Simulation summary

We ran r²SCAN on the point defect S(Au) in fcc gold (remark: the same calculation in PBEsol missed its lab check) and found that its relaxation volume ΔV_rel is 3.1 Å³, its strain derivative of the formation energy under tensile biaxial strain in the (111) plane is -16 meV/%, its dE_f/dε for uniaxial stress ∥ [100] (ε > 0 in tension, min. over orientations) is -2 meV/% and its highest slope of formation energy vs. tensile strain among defect orientations, uniaxial stress along [100] is -2 meV/%.
We ran GGA-PBEsol on the point defect Cu(Zr) in rock-salt zirconium mononitride (remark: not checked against measurements) and found that its relaxation volume ΔV_rel is -1.3 Å³, its strain derivative of the formation energy under tensile biaxial strain in the (001) plane is 36 meV/% and its slope of defect formation energy vs. axial tensile strain, uniaxial stress in the [100] direction is 15 meV/%.